DFT results

crystal & symmetry & case & method & result & experimental value \\
\hline
orthorhombic ZrTiZnN & Cmcm & - & r2SCAN+DMFT at 600 K with a fixed double counting & magnetic-ion character at the poorer band edge in DMFT, set to 0 if gapless or if a wide band determines the gap 0.00 % & - \\
orthorhombic HfSbTe & Immm & - & HSE & mean atomic volume 25.1 Å³/atom & - \\
tetragonal ordered Mg$_{0.25}$Zn$_{0.75}$Se & I$\bar{4}$2m & - & HSE & magnetization M 0.00 μB per atom & - \\
tetragonal Na$_{2}$MgGeTe$_{4}$ & I$\bar{4}$ & - & r²SCAN & bulk modulus K 19 GPa & - \\
MgCu2-type SrPt$_{2}$ & - & - & r²SCAN & elastic shear modulus 55 GPa; elastic modulus (E) 145 GPa & - \\
monoclinic Ba$_{3}$P$_{2}$Se$_{8}$ & P2$_{1}$/c & - & r2SCAN+rVV10 & bulk modulus K 33 GPa & - \\
tetragonal MgHfN$_{2}$ & I4$_{1}$/amd & - & r²SCAN & heat of formation -1.68 eV per atom & - \\
AlSiO$_{3}$(OH) phase Egg & - & - & r2SCAN+rVV10 & magnetization M 0.00 μB per atom & - \\
Ir4ZnAl3 & Pmmm & (010) surface & r²SCAN & γ$_{surf}$ 2.31 J/m² & - \\
trigonal Zn$_{3}$MnS$_{4}$ & P3m1 & - & HSE & theoretical bandgap energy 3.31 eV & - \\
hexagonal Ti$_{10}$Al$_{3}$Sb$_{3}$ & P$\bar{6}$2m & - & r²SCAN & crystallographic density D$_{x}$ 5.41 g/cm³; energy above the lowest-energy combination of other phases 51 meV/atom; atomisation energy per atom 4.55 eV per atom; density of states at the Fermi level 0.62 per eV per atom & - \\
triclinic Ca$_{2}$ZrTiSi$_{2}$O$_{10}$ & P$\bar{1}$ & - & r²SCAN & magnetization M 0.00 μB per atom & - \\
Sr5(BO3)3Br & C2221 & - & r²SCAN & bulk modulus K 77 GPa & - \\
CoF3 & R-3c & - & HSE & heat of formation -2.25 eV per atom & formation enthalpy = -790 kJ/mol (298 K) \\
tetragonal TiRh & P4/mmm & - & r²SCAN & crystallographic density D$_{x}$ 8.50 g/cm³; energy above the lowest-energy combination of other phases 24 meV/atom; atomisation energy per atom 5.85 eV per atom; density of states at the Fermi level 1.12 per eV per atom & TiRh (phase not stated): density = 8.31 g/cm³ \\
rhombohedral SrCoF$_{6}$ & R$\bar{3}$m & - & derived from the RPA on formation and cohesion (on r2SCAN's orbitals) & E$_{form}$(RPA) normalised by the number of F atoms -3.48 eV & - \\
rhombohedral ZnCoF$_{6}$ & R$\bar{3}$ & - & HSE & theoretical minimum direct band gap 2.50 eV & - \\
hexagonal MoTe & P6$_{3}$/m & - & r²SCAN & heat of formation -0.28 eV per atom & - \\
double perovskite Ba$_{2}$NiMoO$_{6}$ & - & - & r2SCAN+U & magnetization M 0.00 μB per atom & - \\
rhombohedral Zr$_{4}$MoC$_{5}$ & R$\bar{3}$m & - & r²SCAN & γ at τ$_{max}$ 19 %; peak shear stress of the perfect crystal on (001) along the a axis 27.4 GPa & - \\
monoclinic Fe$_{5}$Ga & C2/m & - & r²SCAN & bulk modulus K 164 GPa & - \\
trigonal SrCd$_{2}$P$_{2}$ & P$\bar{3}$m1 & - & AFQMC on cohesion (against r2SCAN) & AFQMC correction to the cohesive energy -0.07 eV per atom & - \\
rhombohedral Lu$_{3}$AlO$_{6}$ & R$\bar{3}$ & (21$\bar{3}$1) facet & GGA-PBEsol & VBM depth below vacuum 5.03 eV & - \\
rhombohedral Li$_{2}$LaZn$_{2}$Si$_{2}$ & R$\bar{3}$m & - & r²SCAN & heat of formation -0.52 eV per atom & - \\